According to r2SCAN, an extra Ir atom in amorphous TiO2 (charge +3, mean over cells' lowest sites) (remark: this method missed its lab check; a learned potential made the glass) has a distance from Ir to its nearest atom of 1.99 Å.

At the r2SCAN level, Bi on Zn's site in zinc-blende ZnS [F-43m] (remark: this charge state isn't settled) shows a Bader charge of the Bi atom (defect charge +2) of 1.36 e.

At the PBEsol on HSE06 geometries level, the Al-Mo pair (AlIn–MoIn) in bixbyite indium oxide (charge +1, spin 1, on the In site with 6 O at a mean 2.18 Å and the In site with 6 O at a mean 2.19 Å, about C1 symmetry, nucleus: Mo with 6 O at 2.01 to 2.17 Å, part of the defect and with the most spin) (remark: not checked against measurements; not a gapped ground state in this method) shows a quadrupole coupling eQVzz/h of ⁹⁵Mo of 6.20 MHz.

At the PBE0-D3(BJ)/SMD//B3LYP-D4 level, the cleavage of the Si–Ge bond by aqueous HF2⁻ in the SiH2(OH)-Ge(SiH3)3 cluster model of SiGe (1 M etchant, 3 more waters treated explicitly, associative channel) (remark: this method missed its lab check; the change with temperature is unreliable; rough, as its top isn't a saddle; ωB97M-V's barriers for Ge and SiGe are far above those from measured etch rates) shows a log10 of the Eyring rate per bond in s⁻¹ (80 °C, 1 mol/L of etchant) of 4.7.

At the r2SCAN on r2SCAN+rVV10 geometries level, an O atom (bonded to C, and to Zn of the surface; accepting an H bond from O) of intact adsorbed hexafluoroacetylacetone (enol) on fluorinated w-ZnO(10-10), 11.9 F nm⁻² (at a coverage of 0.75/nm²) (remark: the surface is metastable, as it has a lower form; at best metastable, as a reacted form is lower; a bond of the surface opens) shows a Bader charge of O (ground state) of -1.20 e.

At the PBEsol on HSE06 geometries level, substitutional Tc (TcC) in diamond (carbon) (charge +1, spin 1, about Td symmetry, nucleus: C with 4 C at 1.54 to 1.56 Å, 2.96 Å from the atom with the most spin, mean of 12 alike) shows an isotropic ¹³C hyperfine coupling a of -0.71 MHz, an axial ¹³C hyperfine coupling b (A∥ = a + 2b) of 0.66 MHz and a net spin on the atom (in its Voronoi cell) of 0.001 electrons.

At the r2SCAN on HSE06 geometries level, the Si-Sr pair (SiHf–SrHf) in monoclinic hafnium oxide (charge -1, spin 1/2, about C1 symmetry, nucleus: Hf with 7 O at 1.99 to 2.27 Å, 2.16 Å from the atom with the most spin) (remark: this charge is never the stable one) shows a net spin on the atom (in its Voronoi cell) of -0.012 electrons.

According to binary-encounter-Bethe (BEB) theory on G0W0 levels//ωB97X-D3(BJ), gaseous H2Se (name: hydrogen selenide) (remark: not checked against measurements) has a total electron-impact ionization cross section at 10 eV of 0.0699 Å², a total electron-impact ionization cross section at 12 eV of 0.503 Å², a total electron-impact ionization cross section at 15 eV of 1.30 Å², a total electron-impact ionization cross section at 20 eV of 2.70 Å², a total electron-impact ionization cross section at 30 eV of 4.34 Å² and a total electron-impact ionization cross section at 50 eV of 5.30 Å².

According to r2SCAN on r2SCAN+rVV10 geometries, a free-standing (110)-cut membrane of rutile-structured GeO2 (P42/mnm) comprising 6 cationic layers (2×1 cell, bare, 2 La on Ge sites and 1 O vacancy per 36 Å² cell, dopants in the outermost cation layer) (remark: the same calculation in r2SCAN+rVV10 missed its lab check) has a segregation energy from the film's middle (negative if favorable) of -0.905 eV per La.

According to r2SCAN ΔSCF on r2SCAN+rVV10 geometries, a surface Al atom (bonded to 3 N, and to Br of the adsorbate; 1.7 Å below the adsorbate-free surface's top heavy atom) beside reacted HBr (split into Br (on Al) and H (on F)) on AlN(0001), with three F for every four top Al atoms (coverage 1.00 per nm²) (remark: its lab check passed, but had no case like this; the slab has an unscreened polarization field; the slab's own field lowers the top's lines by roughly 0.55 eV against the substrate's; other products may be lower) has a core-level Al 2p3/2 binding-energy shift (relative to the substrate's own line) of 0.26 eV and an initial-state part of the Al 2p3/2 shift (relative to the substrate's own line) of 0.20 eV.

According to binary-encounter-Bethe (BEB) theory on G0W0 levels//ωB97X-D3(BJ), gaseous InCl2(OSiMe3) (name: dichloro(trimethylsiloxo)indium) (remark: not checked against measurements) has a total electron-impact ionization cross section at 12 eV of 0.317 Å², a total electron-impact ionization cross section at 15 eV of 2.97 Å², a total electron-impact ionization cross section at 20 eV of 8.85 Å², a total electron-impact ionization cross section at 30 eV of 16.8 Å², a total electron-impact ionization cross section at 50 eV of 23.3 Å² and a total electron-impact ionization cross section at 70 eV of 24.7 Å².

According to r2SCAN+rVV10, (001)-oriented polar orthorhombic Hf0.5Zr0.5O2 (space group Pca2_1) between short-circuited oxygen-terminated RuO2(100) electrodes (8 cation planes thick, ordered alloy, rutile RuO2 strained to fit the film, abrupt single-domain model, polarization counted from cubic fluorite, with 1 O removed for each outermost cation at its top interface, polarized toward the top interface, at the interface that the polarization points away from) (remark: not checked against measurements; an electrode reconstructed; the film reconstructed here) has an areal density of contacts from the film's Hf to the electrode's Ru of 6.3 per nm², a shortest length of contacts from the film's Hf to the electrode's Ru of 3.07 Å and a mean length of contacts from the film's Hf to the electrode's Ru of 3.21 Å.

At the r2SCAN on r2SCAN+rVV10 geometries level, reacted SiH3 (split into SiH (on N and Ta) and 2 × H (on Ta)) on distorted cubic TaN(100) without adsorbates (at a coverage of 0.65/nm²) (remark: the thin slab distorts; the surface is metastable, as it has a lower form; other products may be lower) shows a work function with the adsorbate of 3.73 eV.

At the r2SCAN-D4/SMD//B3LYP-D4 level, rupture of the Si-N bond of SiF3-N(SiH3)2 (cluster model of silicon nitride) in aqueous solution by H2O2 with its O-O bond kept (1 M etchant, 3 more waters treated explicitly, associative channel) (remark: this method missed its lab check) shows a Gibbs energy of the third intermediate relative to the separated reactants (adduct, 25 °C) of 7.1 kJ/mol, a Gibbs energy of the fourth transition state relative to the separated reactants (Si-O forms, 25 °C) of 33.1 kJ/mol, a Gibbs energy of the fourth intermediate relative to the separated reactants (adduct, 25 °C) of 18.8 kJ/mol, a Gibbs energy of the fifth transition state relative to the separated reactants (3 H transfers, 25 °C) of 17.9 kJ/mol, a Gibbs energy of the fifth intermediate relative to the separated reactants (adduct, 25 °C) of 5.9 kJ/mol and a Gibbs energy of the sixth transition state relative to the separated reactants (Si-N breaks and H transfer, 25 °C) of 22.8 kJ/mol.

At the PBEsol on HSE06 geometries level, C on O's site next to Mg on Ga's site in beta-Ga2O3 [C2/m] (charge 0, spin 1/2, on the O site with 3 Ga at a mean 1.91 Å and the Ga site with 6 O at a mean 2.00 Å, about C1 symmetry, nucleus: Ga with 6 O at 1.89 to 2.09 Å, 4.47 Å from the atom with the most spin) (remark: the isotropic part lacks core polarization) shows an isotropic ⁶⁹Ga hyperfine coupling a of 28.8 MHz and an axial ⁶⁹Ga hyperfine coupling b (A∥ = a + 2b) of 1.39 MHz.

According to DD-PBE0 on HSE06 geometries, the Si-Zn pair (SiAl–ZnAl) in α-alumina (charge +1, spin 1/2, about C1 symmetry, nucleus: Zn with 6 O at 1.92 to 2.24 Å, part of the defect, 2.07 Å from the atom with the most spin) (remark: the isotropic part lacks core polarization) has an isotropic ⁶⁷Zn hyperfine coupling a of -86.9 MHz and an axial ⁶⁷Zn hyperfine coupling b (A∥ = a + 2b) of -19.9 MHz.

According to HISS, the C-Ti pair (CSi–TiSi) in beta-silicon nitride (spin state with total moment 1 μB for defect charge -1 and 0 μB for defect charge -2, metastable form of the defect at charge -2) (remark: it has rearranged away from the named sites; a lower electronic state was found; one vibration describes it poorly; such barriers missed their lab check, and real ones can be far lower) has a classical capture barrier from the configuration-coordinate curves (electron capture at charge -1) of 0.03 eV, a Marcus capture barrier (electron capture at charge -1) of 0.04 eV and a Marcus capture barrier (hole capture at charge -2) of 1.32 eV.

At the r2SCAN ΔSCF level, the vacancy-vacancy pair (VBe–VO) in bromellite (beryllium oxide) (charge 0, atom: Be with 4 O at 1.56 to 1.70 Å, 2.6 Å from the defect) (remark: such values missed their lab check, which had only other elements; functionals differ on Be's initial-state shifts) shows an initial-state part of the Be 1s shift (relative to the perfect crystal) of -0.71 eV and a final-state (screening) part of the Be 1s shift (relative to the perfect crystal) of 0.00 eV.

According to RPBE//rev-vdW-DF2, the formation of SiH2CH3* and H* from SiH3CH3* on the Co/Si-terminated CoSi(100) slab at an initial coverage of 13.7 Si* per nm² (simulation cell of 1.17 nm² in the surface plane) (remark: it binds differently on the clean surface) has an energy of the transition state less that on the clean surface, both relative to the gas of 1.23 eV.

According to binary-encounter-Bethe (BEB) theory on Hartree-Fock orbitals with an ωB97M-V threshold, gaseous RuMe(CO)2 (name: dicarbonyl(methyl)ruthenium) (remark: not checked against measurements) has a total electron-impact ionization cross section at 10 eV of 0.104 Å².

At the r2SCAN+rVV10 level, the reaction O-H* + SiH3(NEt2) → O-SiH3* + HNEt2 (first ligand exchange) on α-cristobalite SiO2(101) with 4.9 single silanols per nm² (1.63 nm² cell) shows a H-N distance at the transition state (a bond that the reaction forms) of 1.04 Å, a Si-O distance at the transition state (a bond that the reaction forms) of 2.62 Å, a O-H distance at the transition state (a bond that the reaction breaks) of 1.78 Å and a Si-N distance at the transition state (a bond that the reaction breaks) of 1.84 Å.

According to HSE06 (partly with r2SCAN force constants) + T-matrix and Boltzmann transport, Pt on Zn's site in ZnInGaO4 [R3m] (ordered model, charge +2, 2 unpaired electrons, no free-carrier scattering, 1e20 defects/cm³) (remark: the same calculation in r2SCAN missed its lab check on dopants that give free carriers; the defect's scattering is probably a little low; leaves out scattering by the defect's spin or reorientation; the real, disordered material conducts heat much less well) has a mean phonon-defect scattering rate from the force-constant change alone (0.5 THz) of 0.083 ns⁻¹, a mean phonon-defect scattering rate from the force-constant change alone (1 THz) of 1.8 ns⁻¹ and a mean phonon-defect scattering rate from the force-constant change alone (1.5 THz) of 24 ns⁻¹.

According to PBEsol, the band of the umbrella of SiH3 bonded to Si (one mode per cell) at the reacting site after the step SiH3CH3(g) → SiH3* + CH3* (at the two atoms of one dimer (bare Si and bare Si)) on otherwise H-terminated Si(001)-2×1 (lateral cell size 2.4 nm²) (remark: not checked against measurements; the product may have lower forms; rough, from few k-points) has an infrared intensity (per cell, summed over both in-plane directions) of 130 km/mol.

According to r2SCAN+rVV10, tetragonal-phase (P4mm) KNbO3(001) with SrO-terminated SrMoO3(001) top and bottom contacts shorted together (17 cation planes thick, ending in NbO2, cubic perovskite SrMoO3 strained to fit the film, started as one domain, polarity named as it started) (remark: the same calculation in HSE06 missed its lab check; the film split into two opposed domains, so its polarization and field are only means; sensitive to the k-mesh; carriers spilled into the film in r2SCAN+rVV10, so barriers and fields reflect a pinned band edge, not the interface; rough, as the potential in the film isn't linear) has an electron barrier (interface that the polarization points away from) of -0.38 eV, an electron barrier (interface that the polarization points toward) of -0.38 eV, a hole barrier (interface that the polarization points away from) of 2.33 eV and a hole barrier (interface that the polarization points toward) of 2.33 eV.

According to TASK on r2SCAN geometries, Si-substituted InAlP2 (P-4m2, 3.12% of In atoms replaced, dopant density 3.4×10²⁰ cm⁻³) (ordered alloy, periodically repeated neutral dopants, lattice constants fixed at the undoped r2SCAN values, no SOC) (remark: not checked against measurements) has a number of free electrons per dopant of 1.

At the harmonic transition-state theory on r2SCAN+rVV10//rev-vdW-DF2 level, the reaction CO* → C* + O* on Si-terminated Mo3Si(110) precovered with 3.0 CO per nm² (1.35 nm² cell) (remark: the same calculation in rev-vdW-DF2 missed its lab check on clean surfaces' barriers) shows a log10 of the forward rate constant in s⁻¹ (200 °C) of -7.9, a log10 of the forward rate constant in s⁻¹ (300 °C) of -4.5, a log10 of the forward rate constant in s⁻¹ (400 °C) of -2.0 and a log10 of the backward rate constant in s⁻¹ (300 °C, per site at unit coverages) of 0.7.

At the r2SCAN level, an O vacancy with added N near the interface of amorphous HfO2 on amorphous In3GaZn2O8 (0.5 Å into the amorphous In3GaZn2O8 from interface 2) (remark: one site in one model; shallow levels aren't counted; the defect moves or rebonds away from this site; includes a wider rearrangement of the stack; a more oxidized form may be more stable) shows a stable charge with the Fermi level at the VBM of amorphous In3GaZn2O8 of 5 e.

According to HSE06 on r2SCAN+rVV10 geometries, a bilayer of GaSe-type GaInS2 (S-In-Ga-S from the bottom) on HfSe2 in AbC AccA stacking (sites lettered from the bottom, anions in capitals, strained to a common lattice) (remark: not checked against measurements) has a computed band gap of 1.2 eV.

At the harmonic transition-state theory on RPBE//rev-vdW-DF2 level, the reaction Rh(CH2CHCH2)* → Rh* + CH2CHCH2* on Si-terminated MnP-type RhSi(011) (axes b < a < c) precovered with 15.2 Si per nm² (1.58 nm² cell) (remark: the saddle has no imaginary mode on a rigid slab; the surface itself rearranges) shows a log10 of the forward rate constant in s⁻¹ (200 °C) of 10.1, a log10 of the forward rate constant in s⁻¹ (300 °C) of 10.6, a log10 of the forward rate constant in s⁻¹ (400 °C) of 11.0 and a log10 of the backward rate constant in s⁻¹ (300 °C, per site at unit coverages) of 10.9.

At the PBEsol level, the band of the skeletal bend at N bonded to two C and two Rh (mixed with the symmetric Rh-N stretch of N bonded to two C and two Rh; rock of CH3 bonded to N; the higher in wavenumber of 2 such; one mode per cell) at the reacting site before the step NMe2* + H* → HNMe2 (earlier: HNMe2 dissociates at a bond to H) on clean Rh(111) (lateral cell size 1.0 nm²) (remark: such values missed their lab check in r2SCAN+rVV10) shows a harmonic wavenumber of 507 cm-1.

At the TASK level, a complex of one nitrogen vacancy and 2 fluorine atoms near the interface of Si3N4 on the polar surfaces of Al0.25Ga0.75N (1.4 Å inside Al0.25Ga0.75N from interface 1, where its (0001) metal face meets Si3N4) (remark: one site in one model; a metastable level in HSE06; the same calculation in HSE06 missed its lab check) shows a transition level above valence band of Al0.25Ga0.75N (+1/0) of 3.34 eV and a transition level above valence band of Al0.25Ga0.75N (0/-1) of 2.47 eV.

According to r2SCAN, a Zn atom (bonded to 4 O; 2.93 Å from the defect) at an O vacancy (charge +2; the missing O was bonded to 2 In and 2 Zn; nearest metals In at 2.0 Å, In at 2.2 Å, Zn at 2.6 Å, Zn at 2.9 Å and Zn at 3.1 Å) in In-Ga-Zn oxide (amorphous, 3:1:1 metal atomic ratio) (remark: not checked against measurements; a learned potential made the glass; includes a lasting rearrangement of the glass; without the cell's charged background, about 0.2 eV higher per unit of positive charge; with the core hole its sign may differ) has an initial-state Zn 1s binding-energy shift (relative to its element's mean in the defect-free film) of -0.20 eV and an initial-state Zn 1s binding-energy shift (relative to the same atom without the defect) of 0.09 eV.